First-principles data

compound; space group; theory; result
Ni3Pd2In8; Cmmm; r2SCAN; "mean Bader atomic volume of nickel 15.1 Å³; mean Bader atomic volume of palladium 21.0 Å³; mean Bader atomic volume of indium 20.2 Å³"
MgPd2Au; P4/mmm; r2SCAN; ρλ along the worst axis 11.8 ×10⁻¹⁶ Ω m²
ScSnO2; R-3m; r2SCAN; "Sc 3d orbital occupancy per atom 1.2; occupied Sc 3d band centre relative to E_F -4.73 eV; Sn 5s orbital occupancy per atom 1.5; occupied Sn 5s band centre relative to E_F -6.40 eV; Sn 5p orbital occupancy per atom 1.8; occupied Sn 5p band centre relative to E_F -4.17 eV"
Sr2NiH6; Cmce; r2SCAN; formation energy from the elements -0.5 eV/atom